First-principles data

Formula  System  Method  Remark  Result
cleavage of the Si–O bond of Si(CH3)3–OSiH3, a molecular model of a low-κ organosilicate dielectric, by a pair of HF molecules in water  3 extra explicit H2O, [preassociated etchant] = 1 M, direct route, no adduct  ωB97M-V/C-PCM//B3LYP-D4  this method missed its lab check; the change with temperature is unreliable  log₁₀(k_TST/s⁻¹) per bond (80 °C, [preassociated etchant] = 1 M) -3.6
reaction cyclo[CCHCHCHCH]* → CHCHCHCHC* on Al/Ir-terminated IrAl(110)  -  RPBE//rev-vdW-DF2  not checked against measurements  ΔrE for separately adsorbed species 0.46 eV
low-density a-InGaZnO4 (ρ = 5.53 g/cm³)  Ga atom (with a share of the trapped electrons; neighbours O at 1.87, 1.87 and 1.93 Å; nearest metal In at 2.59 Å; 1.82 Å from the defect) at an O vacancy (charge 0; the missing O was bonded to 3 In and 1 Ga; nearest metals In at 1.5 Å, Ga at 1.8 Å, In at 2.6 Å, In at 2.7 Å and Ga at 3.2 Å)  r2SCAN  such values missed their lab check; a learned potential made the glass; includes a lasting rearrangement of the glass  gallium-71 quadrupolar coupling C_Q -21.7 MHz; electric field gradient asymmetry parameter 0.61
the aqueous equilibrium [Ga(H2O)6]³⁺ + C2H4NO2⁻ ⇌ [Ga(C2H4NO2)(H2O)4]²⁺ + 2 H2O  ligand, in any protonation state: acetohydroxamate  ωB97M-V/C-PCM//B3LYP-D4 with no outer waters  the same calculation in ωB97M-V/SMD missed its lab check  log₁₀ K_bind (25 °C) 37.6
pristine C54 TiSi2(001)  C atom (bonded to 3 F and C) of intact adsorbed CF3COOH, surface coverage 0.64 nm⁻²  RPBE ΔSCF on r2SCAN+rVV10 geometries  not checked against measurements; the thin slab distorts; the surface is metastable, as it has a lower form  chemical shift of the carbon 1s binding energy relative to C with 3 F and one C as neighbours in CF3COOH vapour after adding the work function of the surface without adsorbate -2.88 eV
ordinary Si-O bond in the near-interface region of a-SiO2 on a-InGaZnO4, model 2  2.1 Å into the amorphous SiO2 from interface 1, total charge 0, reaction: Si-O + a free H atom → Si• + H-O  HSE06  one path at one site in one model; an end point may not be fully relaxed; a higher saddle may be missing; more than one step, with one saddle converged; not checked against measurements  energy of the transition state relative to the neutral site alone and a free H atom 0.98 eV
Si(OH)3-SiH3 + 2 HF (aqueous Si–Si cleavage, Si cluster model)  associative reaction path, 1 M etchant as a preformed complex, 3 added explicit waters  ωB97M-V/SMD//B3LYP-D4  this method missed its lab check  effective activation Gibbs energy at 25 °C (maximum rise above the lowest preceding minimum, reactants included) 78.6 kJ mol⁻¹; log₁₀(k_TST/s⁻¹) per bond (25 °C, [preassociated etchant] = 1 M) -1.0
the gas-phase reaction Ir(iPr-amd)(C2H4)2 + NH3 → Ir(NH2)(C2H4)2 + HiPr-amd  iPr-amd: N,N'-diisopropylacetamidinato  PBE0-D3(BJ)  not checked against measurements; the saddle lies below the separated products; the barrier from the reactants' complex may be much higher  ΔH^‡ at 298 K for one step, referenced to isolated reactants -3.4 kJ mol⁻¹; ΔS^‡ of the elementary step at 298 K and 1 bar, vs. separated reactants -167 J/(mol K)
reactant-side complex (gas-phase ligand exchange, RhF6 + AlH(CH3)2 → RhHF5 + Al(CH3)2F)  spin multiplicity 4  PBE0-D3(BJ)//ωB97X-D3(BJ)  not checked against measurements  H(298 K) − ΣH(free reactants, 298 K) -343.8 kJ mol⁻¹
polar orthorhombic HfO2 (space group Pca2_1) with 6.25% of the cations replaced by Al and 6.25% by V  stress-free, one Hf28Al2V2O64 SQS, monodomain, 1 = long axis, 3 = polarization direction with fluorite as the nonpolar reference  r2SCAN+rVV10  not checked against measurements; uncertain, as one strain is very soft  33 component of the piezoelectric strain tensor d -3.0 pm/V; 31 component of the piezoelectric strain tensor d -9.5 pm/V; 32 component of the piezoelectric strain tensor d -0.3 pm/V; 15 component of the piezoelectric strain tensor d -13.8 pm/V; 24 component of the piezoelectric strain tensor d 9.3 pm/V
transfer of the cyclo-C(CH2)CHCHCHCH ligand from the Rh adatom of Rh(cyclo-C(CH2)CHCHCHCH)* to the Rh(111) surface  -  optB88-vdW//rev-vdW-DF2  the same calculation in rev-vdW-DF2 missed its lab check; the saddle has no imaginary mode on a rigid slab  Ea from the adsorbed reactant 0.39 eV
reaction Ru(tmm)(CO)3* → Ru(CH2C(CH)CH2)(CO)3* + H* on Ru(0001) precovered with 5.0 O per nm²  1.59 nm² cell, tmm: trimethylenemethane  harmonic transition-state theory on optB88-vdW//rev-vdW-DF2  the same calculation in rev-vdW-DF2 missed its lab check on clean surfaces' barriers; may be too fast, as any rise to the separated fragments isn't counted  log10 of the forward rate constant in s⁻¹ at 200 °C 10.2; log10 of the forward rate constant in s⁻¹ at 300 °C 10.7; log10 of the forward rate constant in s⁻¹ at 400 °C 11.1; log10 of the reactive sticking probability at 300 °C, assuming no blocking by the layer 0.0